First-principles data

- ordered In₀.₅Ga₀.₅Te (I222), ε = +2% along [100], all other strain components zero: PET-OMat-S (machine-learned potential) strain energy 1.926 meV atom⁻¹, stress along the uniaxial loading direction (positive for tension) 0.967 GPa
- Co₃Nb₂Ru₃ (P-4m2), -0.5% strain applied along the [100] axis: PET-OMat-S (machine-learned potential) strain energy 0.193 meV atom⁻¹, stress along the uniaxial loading direction (positive for tension) -0.847 GPa